Computed values

According to PBE0-D3(BJ) on r2SCAN+rVV10 geometries, the reaction Ti-O + H2O → Ti-OH + H-O of one molecule with one Ti-O bond in amorphous SrTiO$_{3}$ network (mean over 3 typical bonds) (remark: the same calculation in r2SCAN+rVV10 missed its lab check on reaction energies; a learned potential made the glass; the search is unsure in glasses with a metal; at some sites the attacked bond doesn't fully break) has a reaction energy relative to the gas-phase molecule and the pristine glass (negative = exothermic) of -0.17 eV. According to r2SCAN+rVV10, (111)-oriented bixbyite-phase Y$_{2}$O$_{3}$ with HF adsorbed on its previously bare surface at an areal density of 0.5 nm⁻² (1.94 nm² cell) has an avg. Bader partial charge, added H on 1 O of 0.57 e and an average H–O bond length of added H bonded to 1 O of 0.962 Å. According to LAK on r2SCAN geometries, the metal with the most spin at an O vacancy (charge +1) in amorphous mixed oxide of indium, gallium and zinc in the atomic proportions 3:1:2 (remark: not checked against measurements; a learned potential made the glass; the isotropic part lacks core polarization; such forms are almost never the stable ones; most sites may ionize in a larger cell) has an isotropic ¹¹⁵In hyperfine coupling (mean over 10 sites where that is In) of 3279 MHz, an isotropic hyperfine coupling constant (hfcc) of indium-115, minimum for the 10 sites in which that atom is indium of 1599 MHz, a highest ¹¹⁵In Fermi contact hyperfine coupling over 10 sites where the metal in question is In of 5934 MHz and a scatter (1σ) of the isotropic ¹¹⁵In hyperfine coupling (over 10 sites where that is In) of 1382 MHz. According to r2SCAN+rVV10, a free-standing (100) film of 6 cation layers cut from monoclinic (P21/c) Hf0.5Zr0.5O2 (Hf and Zr in alternate planes, with 1 NH3 taken up on each face per 27 Å² cell) (remark: not checked against measurements) has a mean interplanar spacing of cation planes 1 and 2 over both film surfaces, indexed from each surface inwards of 2.216 Å, a mean interplanar spacing of cation planes 2 and 3 over both film surfaces, indexed from each surface inwards of 2.795 Å and a mean interplanar spacing of cation planes 3 and 4 over both film surfaces, indexed from each surface inwards of 2.245 Å. At the HSE06 at r2SCAN's lattice level, the B$_{\mathrm{Si}}$-Na$_{\mathrm{i}}$ associate in alpha-quartz silica [P3$_{2}$21, #154] (charge 0, C1 symmetry, local vibrational mode: the 3rd highest of 3, in a phonon gap) (remark: its lab check passed, but had no case like this; may lie within the host's longitudinal optical band) shows a harmonic vibrational wavenumber of 912 cm-1. According to r²SCAN, an O vacancy in an m-HfO$_{2}$(010) stack contacted on both sides by W(110) electrodes (8.8 Å from the electrode's outer plane at interface 2, in the monoclinic HfO2, at a site bonded to 3 Hf, 9.4×10¹³ per cm²) (remark: one site in one model; another charge is nearly as low) has an equilibrium defect charge state at the electrode's Fermi level of 1 e, a Bader electron transfer from the defect to the electrode of 0.25 and a closest Hf-Hf approach across the vacancy of 3.42 Å. According to r2SCAN+rVV10, S substituting for Al at the coincidence interface of Al-terminated θ-CuAl2(001) with two sheets of graphene (one solute atom per 1.08 nm², matched at 3:20 surface cells, rotated by 15°, graphene strained by 3.5% and -0.4%) (remark: not checked against measurements; an idealized interface, with no sites tried inside the graphene) has a free-surface segregation energy from a substitutional site in bulk CuAl2 (negative if bound) (solute on the graphene fracture surface) of 2.96 eV. At the r2SCAN+rVV10 level, w-GaN:In with In at 8.33% of cation sites ((0001) film at +1% biaxial strain, one quasi-random Ga44In4N48 cell) shows an effective coordination number around Ga of 4.0, a mean bond length around Ga of 1.958 Å, an effective coordination number around In of 4.0, a mean bond length around In of 2.124 Å, an effective coordination number around N of 3.9 and a mean bond length around N of 1.966 Å. At the optB88-vdW//rev-vdW-DF2 level, the elementary step CH$_{3}$CCHC* → CH$_{3}$C* + CHC* on NiSi(111) with mixed Ni/Si termination (remark: not checked against measurements) shows a surface reaction energy ΔE, each adsorbate in its own cell of 0.80 eV. According to r2SCAN+rVV10, Mg-Ti co-doped wurtzite AlN with 16.7% Mg and 16.7% Ti on the cation sites ((0001) film at -2% biaxial strain, one quasi-random Al32Mg8Ti8N48 cell) (remark: this method missed its lab check) has an electromechanical coupling coefficient k_t² of 5.5 %. At the B2GP-PLYP-D3(BJ)//ωB97X-D3(BJ) level, gaseous iBu (name: isobutyl radical) (remark: not checked against measurements) shows a vertical ionisation energy (VIE) of 8.25 eV, an adiabatic ionisation energy to the rearranged cation of 6.46 eV and an E(neutral) − E(anion) at the anion's equilibrium geometry of 0.39 eV. At the rev-vdW-DF2 level, the reaction Ru(CH2CHCHCH2)(PhEt)* → Ru(CH2CHCHCH2)* + PhEt* on Ru(0001) precovered with 1.3 PhEt per nm² (1.59 nm² cell, PhEt: ethylbenzene) (remark: this method missed its lab check on clean surfaces' barriers; the clean surface was searched harder than the layer; an earlier saddle may be higher) shows an E$_{TS}$(covered) − E$_{TS}$(clean), both relative to the gas phase of 0.73 eV. At the rev-vdW-DF2 level, titanium trialuminide(101) [I4/mmm, #139] (outer planes as cut: Al/Al/Al/Ti at depths of 0.0/0.9/1.8/2.6 Å, axes: 3.8 × 3.8 × 8.6 Å) (remark: not checked against measurements) shows a surface energy σ (at mid-range chemical potentials) of 1.79 J/m^2, a surface energy σ (Al-poor limit) of 1.99 J/m^2 and a surface energy σ (Al-rich limit) of 1.59 J/m^2. At the optB88-vdW//rev-vdW-DF2 level, the reaction 1/2 Co2(CO)8(g) + 6 SiH2Cl2(g) → CoSi2(s) + 4 SiHCl3(g) + 4 CO(g) + 4 H2(g) (remark: this method missed its lab check, putting depositions too far uphill) shows a ZPE-uncorrected reaction energy (electronic energies only) of 1.55 eV, a reaction free energy at 200 °C with each gas at 1 bar of -1.91 eV, a reaction free energy at 300 °C with each gas at 1 bar of -2.55 eV and a reaction free energy at 400 °C with each gas at 1 bar of -3.19 eV. According to binary-encounter-Bethe (BEB) theory on Hartree-Fock orbitals with an ωB97M-V threshold, gaseous P2H4 (name: diphosphane) (remark: not checked against measurements) has a total electron ionization (EI) cross-section maximum of 8.90 Å² and an E(σ$_{max}$) for electron-impact ionization of 59 eV. At the ωB97M-V/SMD//B3LYP-D4 level, the reaction with liquid water that breaks the Ta–N bond in a TaO(OH)$_{2}$-NHTaO(OH)$_{2}$ cluster representing the oxidized surface of tantalum nitride (3 further explicit waters, in pure water, hydrolysis) (remark: this method missed its lab check; the change with temperature is unreliable; the metal has fewer neighbors than in many solids, so may react far more easily than its film; the metal may hold too few waters; ωB97M-V's barriers on metals are below measured ones; forms with a further bridge, which can be much lower, were left out) shows a ΔG‡ at 80 °C (maximum rise in G from the reactants or any prior minimum) of 43.8 kJ/mol, a log10(k$_{Eyring}$/s⁻¹) per bond at 80 °C in pure water of 6.4, a ΔG‡ at 160 °C (maximum rise in G from the reactants or any prior minimum) of 43.9 kJ/mol and a log10(k$_{Eyring}$/s⁻¹) per bond at 160 °C in pure water of 7.7.